Simulation summary

1. Mg₄ScO₄N (space group Pmmn, No. 59): DFT (r2SCAN) formation energy -2.8 eV per atom
2. Ba₄CdZnAs₄ (space group I222, No. 23): r²SCAN+rVV10 volume 31 Å³ per atom
3. Li₁₀Sc₃TeBr₁₇ (space group I4̄c2, No. 120): DFT (r2SCAN) energy above competing phases 27 meV/atom
4. Cs₂Cd₆As₅ (space group Imm2, No. 44): DFT (r2SCAN) ratio of the middle to the lowest plasma frequency 3.5
5. KBa4B3N6 (space group Im-3m), gap: G0W0: the Bethe-Salpeter equation (on r²SCAN's bands) binding energy of the lowest singlet exciton by the Bethe-Salpeter equation 0.535 eV, separation of the first bright exciton from the lowest singlet 107 meV, total oscillator strength of the first bright exciton 2.16 per nm³, best-polarised oscillator strength of the first bright exciton 2.2 per nm³
6. RaHgTeS (space group P6₃mc, No. 186): hybrid DFT (HSE06) calculated least direct gap 1.01 eV
7. Y₂Cu₂Cd (space group P4/mbm, No. 127): DFT (r2SCAN) largest atomic moment 0.04 μB, magnetisation 0.04 T, size of the spin polarisation at Fermi level 5 %, lead of parallel spins over the best other order 1 meV per magnetic atom
8. ScPtAl (space group Pnma, No. 62): DFT (r2SCAN) share of sunlight that a flat surface absorbs 42 %, plasmonic quality −ε1/ε2 at 633 nm 0.02, reflectance at 633 nm 52 %, transmittance of daylight through a film 10 nm thick 27 %